Computed values

| Compound | Space group | System | Method | Result |
|---|---|---|---|---|
| Sc₄AsSe₄ | I4/m, #87 | - | r²SCAN | interband part of Im ε(ω) at a photon energy of 0.5 eV 3.4; interband part of Im ε(ω) at a photon energy of 0.75 eV 1.7; interband part of Im ε(ω) at a photon energy of 1 eV 1.4; interband part of Im ε(ω) at a photon energy of 1.25 eV 2.0; interband part of Im ε(ω) at a photon energy of 1.5 eV 4.5; interband part of Im ε(ω) at a photon energy of 2 eV 5.9 |
| β-NaFeO2-type LiInS₂ | - | - | r²SCAN | electron density-of-states effective mass 0.34 m_e; electron effective density of states (Nc) at 300 K 5e+18 per cm³; energy distance from the lowest conduction band to the next 0.76 eV; mh 1.6 m_e; hole density-of-states effective mass 2.4 m_e; 300 K effective density of valence-band states NV 9.6e+19 per cm³ |
| Hf₃NbSn₂C₂ | P3m1, #156 | - | r²SCAN | color coordinate L* 74; color coordinate a* 1; CIELAB b* (+ yellow, − blue) 0.00; chroma C* 1 |
| Cd₂FeNpO₆ | P1̄, #2 | - | r2SCAN+U | Fe local moment 3.38 μ_B; Np local moment 1.21 μ_B |
| YRh5SnP2 | P4/mmm | - | r²SCAN | DOS at EF with SOC 0.30 per eV per atom |
| Na2Fe(AsO4)(CO3) | P21/m | - | HSE | calculated electronic band gap 3.5 eV |
| La₅RuPt₂ | C2/m, #12 | 99Ru Mössbauer spectrum | r²SCAN | isomer shift at Ru nuclei with respect to a metallic Ru absorber 0.39 mm/s; quadrupolar coupling constant at the Ru nucleus -0.30 mm/s; principal EFG component Vzz at the Ru site -3.84 ×10²¹ V/m²; Ru quadrupolar asymmetry parameter ηQ 0.32 |
| Ba₂CuGe₂Si | Fmmm, #69 | - | r²SCAN | worst-axis ρ0λ 142 ×10⁻¹⁶ Ω m² |
| TiMoIr6 | P-6m2 | - | r²SCAN | principal EFG component Vzz at the Ti site -1.42 ×10²¹ V/m²; Ti quadrupolar asymmetry parameter ηQ 0.00; absolute value of the nuclear quadrupole coupling constant of titanium 8.49 MHz; highest ν_NQR(Ti) 1.82 MHz; principal EFG component Vzz at the Mo site -2.80 ×10²¹ V/m²; Mo quadrupolar asymmetry parameter ηQ 0.00 |
| SrSnGe | P3m1, #156 | - | r²SCAN | ε′(633 nm) 22; ε″(633 nm) 18 |
| Cs₂AgLuF₆ | Fm3̄m, #225 | - | r²SCAN | convex hull distance ΔE_hull 0.0 meV atom⁻¹; E_coh per atom 4.59 eV/atom; crystallographic density Dx 5.74 g/cm³ |
| Ba2Pd4PtSb3 | P-4m2 | - | r²SCAN | mean atomic volume 24 A^3/atom |
| La6CS5 | C2/m | - | r²SCAN | mean imaginary dielectric constant ε₂ due to interband transitions at wavelengths of 800 to 2500 nm 6.3 |
| NiPt₅Se₁₂ | C2/m, #12 | - | r2SCAN+rVV10 | Ni 3d PDOS at EF (states/eV/Ni atom) 0.37; Pt 5d PDOS at EF (states/eV/Pt atom) 0.049; Se 4p PDOS at EF (states/eV/Se atom) 0.10 |
| Ca₂PdCu₄Ge₃ | P4̄m2, #115 | - | r²SCAN | Fermi-level density of states 0.38 per eV per atom |
| Ba2PbThO6 | P21/c | - | r2SCAN shifted to the HSE06 gap | n∞ 2.05; ε∞ 4.20; n at 589 nm 2.10; optical anisotropy Δn in the long-wavelength limit 0.017; birefringence at a wavelength of 589 nm 0.018; constringence 25 |